α-Ga2O3 (R-3c) with Ta on 6.25% of the Ga sites (2.6×10²¹ cm⁻³), periodic array of neutral dopants, at the undoped r2SCAN lattice
functional: DFT (r2SCAN)
remark: not checked against measurements
mean Δa/a0 (free cell): 0.844 %
c-axis lattice strain upon cell relaxation: 0.857 %
stress-free strain perpendicular to c: 0.837 %
dopant-induced linear strain normalized to dopant density: 3.25 Å³
calculated lattice-strain contribution to the doping-induced band gap change: -0.283 eV

HfO2 (space group No. 29), N(O)–C(O) center, charge 0, at a 4-fold site of O, C1 symmetry, atom: the defect's N, with 1 C and 4 Hf as neighbours
functional: DFT (r2SCAN)
Einstein wavenumber ν̃_E in the stiffest direction with the remaining atoms held fixed: 702 1/cm
single-atom vibrational frequency along the axis of intermediate stiffness with all other atoms frozen: 654 1/cm
Einstein wavenumber along the softest principal axis (all other atoms fixed): 372 1/cm

corundum (Al2O3), Ru(i) defect, charge 0, spin 1, about S6 symmetry, nucleus: Al with 6 O at 1.85 to 2.01 Å, 2.81 Å from the atom with the most spin, mean of 6 alike
functional: hybrid DFT (HSE06)
remark: the ground state is unsure; the isotropic part lacks core polarization
isotropic ²⁷Al HFCC: -1.74 MHz
b(²⁷Al) = (A∥ − A_iso)/2: 0.71 MHz

atomic Cl on the (111) facet of NiSi terminated by both Ni and Si, precovered with 3.5 N(CH3)2 per square nanometre, lateral cell area: 1.16 nm²
functional: rev-vdW-DF2
net Bader charge of the adsorbate: -0.74 e
adsorption-induced work function change: 0.14 eV
highest adsorbate normal-mode frequency (harmonic approximation): 263 1/cm

initially bare Rh(111), after adsorbing 4.0 I per nm², reaction 1/2 I2(g) → I(surface), 0.75 nm² cell
functional: RPBE//r2SCAN+rVV10
remark: r2SCAN+rVV10 missed its lab check; r2SCAN+rVV10's magnetism here may be an artefact
avg. reaction energy, zero to current coverage: -1.54 eV
interval-averaged reaction energy (coverage from 1.3/nm² to the current coverage): -1.50 eV

nitrogen interstitial in the subsurface region of Ru(10-10), N coverage 10.1 atoms/nm² (7 per cell), most weakly bound atom at its most stable subsurface site within 2.15 Å of the surface, the rest staying adsorbed
functional: rev-vdW-DF2
remark: this method missed its lab check on pure metals; metastable, as a structure with another adatom moved lies lower; reference state: metastable, as a structure with two adatoms bonded lies lower
ΔE relative to on-surface N: 0.50 eV

α-cristobalite SiO2(101) with 4.9 single silanols per nm², reaction O-AlEt(OH)* + H2O → O-Al(OH)2* + C2H6 (co-reactant's ligand exchange; following O-H* + AlEt3 → O-AlEt2* + C2H6 and then O-AlEt2* + H2O → O-AlEt(OH)* + C2H6; the grafted Al is bonded to one O and one OH of the surface), 1.63 nm² cell
functional: rev-vdW-DF2//r2SCAN+rVV10
remark: r2SCAN+rVV10 missed its lab check on barriers
activation energy Ea measured from the adsorbed state: 1.30 eV
ΔETS (vs. separated reactants): 0.30 eV
ΔE‡_rev (adsorbed products → TS): 1.98 eV

beta-Si3N4, V(N)–P(Si) center, N sublattice position coordinated by 3 Si atoms, mean separation 1.74 Å, total spin magnetization 0 μB (charge state 0), 1 μB (charge state -1)
functional: hybrid DFT (HSE06)
remark: one charge is never the lowest (negative U); such values missed their lab check
relaxation energy in charge state 0, from the equilibrium geometry of charge state -1: 1.11 eV
HR factor, q = 0, starting at the q = -1 geometry: 20
effective phonon energy ħΩ in charge state 0, along the 0/-1 configuration coordinate: 50 meV
relaxation energy in charge state -1, from the equilibrium geometry of charge state 0: 1.00 eV
HR factor, q = -1, starting at the q = 0 geometry: 18
effective phonon energy ħΩ in charge state -1, along the 0/-1 configuration coordinate: 49 meV

a single Pt adatom on Al(111) under 1.5% of biaxial tension
functional: r2SCAN+rVV10
relative energy of the hcp site with respect to the fcc site: 0.054 eV

Ni segregated to the coincidence interface between Cu(111) and Ti(0001), most stable interstitial site that displaces no host atom, one solute atom per 0.66 nm², matched at 4:3 surface cells, rotated by 30°, Ti strained by -0.6% and -0.6%
functional: DFT (r2SCAN)
remark: not checked against measurements; an idealized interface, with no sites tried inside the Ti
E_seg relative to a substitutional site in bulk Cu (negative if bound): 0.98 eV

Ni substituting for Cu at the Σ5 (310)[001] symmetric tilt grain boundary in θ-CuAl2, solute coverage 2.2 atoms/nm²
functional: DFT (r2SCAN)
remark: may include another fault beside the boundary
shortest Ni–Al interatomic distance: 2.33 Å
shortest Ni–Cu interatomic distance: 2.35 Å
net Bader charge of the Ni solute atom: -2.95 e
GB expansion along the plane normal, referenced to the clean GB: -0.05 Å

Si(100)-(2×1):H, one H per surface dimer atom, reaction Si-H* + VO(OiPr)3 → Si-VO(OiPr)2* + iPrOH (ligand exchange on a hydrogen-ended surface), lateral cell area of 1.18 nm²
functional: rev-vdW-DF2//r2SCAN+rVV10
remark: not checked against measurements; crowded by its periodic images
Ea from the adsorbed state: 1.49 eV
energy of the transition state above the separated reactants: 0.80 eV
ΔE‡_rev (adsorbed products): 0.44 eV
overall reaction barrier, maximum energy rise from any state to a subsequent state, including product desorption: 1.49 eV